Simulation summary

PBE0-D3(BJ)//ωB97X-D3(BJ) gives gas-phase negative ion formation via e⁻ + GeOBr2 → GeOBr + Br⁻ (remark: not checked against measurements) a 0 K thermochemical threshold energy of -0.55 eV.